Compound  Symmetry  Theory  Result  lab value
LiAsTeO$_{6}$  P312, no. 149  r²SCAN  bulk modulus 82 GPa  -
Ga$_{2}$S$_{3}$  I$\bar{4}$, no. 82  r²SCAN  density 3.40 g/cm³; energy above competing phases 7 meV/atom; cohesive energy 3.71 eV/atom  Ga2S3 (Cc): cohesive energy 3.92 eV per atom (heats of formation); Ga2S3 (hexagonal): density 3.7 g/cm³